Within r2SCAN, rhombohedral NaZnSc(SO4)3 (space group No. 161) is found to have a hole mass (in the ab plane) of 2.1 m_e and a hole mass (along c) of 12 m_e.
Y3CoCu (space group C2/m) was studied in r2SCAN, where its elastic constant (C44) equals 24.3 GPa, its elastic constant (C55) equals 23.0 GPa, its elastic constant (C66) equals 7.1 GPa, its elastic constant (C15) equals -10.4 GPa, its elastic constant (C25) equals -11.1 GPa and its elastic constant (C35) equals 5.0 GPa.